Compound & Space group & Method & Remark & Energy of formation [eV/atom] & lab value \\
\hline
stannic oxide & P3$_2$21 & PBEsol & - & -1.4 & SnO2 (rutile, P42/mnm): formation enthalpy = -138.8 kcal/mol \\
InZr$_2$C MAX phase & P6$_3$/mmc & revTPSS & doubtful: it includes the strain energy of another functional's geometry & -0.8 & - \\
SrCaCd2O4 & P4/mmm & PBE & - & -1.7 & - \\
L21 AlFe$_2$Ta & - & LAK & - & -0.1 & - \\
NiPtGeSi & Pmn2$_1$ & PBEsol & - & -0.5 & - \\
AuAg$_3$Cl$_4$ & I4/mmm & PBE+D3(BJ) & doubtful: it includes the strain energy of another functional's geometry & -0.3 & - \\
Nb$_5$TaN$_6$ & P$\bar{6}$m2 & PBEsol & - & -1.4 & - \\
TlGeI$_3$ & Cmcm & PET-MAD-S 1.6 (machine-learned potential) & - & -0.6 & - \\
Al$_8$CuCo$_6$Pt & Pmmm & SevenNet-l3i5 (machine-learned potential) & - & -0.6 & - \\
Fe$_4$Pr$_2$Ge$_5$ & Ibam & PBE & - & -0.2 & - \\
LiSi$_2$ & I4/mcm & r2SCAN & - & 0.4 & - \\
2H-copper(I) gallium oxide & P6$_3$/mmc & PBEsol & - & -1.4 & - \\
Zn2GaAl3O8 & Cm & SevenNet-0 (machine-learned potential) & - & -2.3 & - \\
B-tantalum(V) oxide & - & PBEsol & doubtful: it includes the strain energy of another functional's geometry & -2.8 & Ta2O5 (phase not stated): formation enthalpy = -486 kcal/mol (298 K) \\
TaSnBa$_2$O$_6$ & P4/mmm & PBE & - & -2.6 & - \\
ScPb2SbO6 & Fm-3m & PBEsol & - & -2.0 & - \\